First-principles data

Crystal  Space group  Theory  Interband contribution to ε_2 at 0.5 eV  Interband contribution to ε_2 at 0.75 eV  Interband contribution to ε_2 at 1 eV  Interband contribution to ε_2 at 1.25 eV  Interband contribution to ε_2 at 1.5 eV  Interband contribution to ε_2 at 2 eV
NiCuZn2  Cmmm, no. 65  r²SCAN  44  35  12  12  15  14
Sr2MgZn3Si4  P-4m2, no. 115  r²SCAN  25  13  9.7  8.3  8.6  15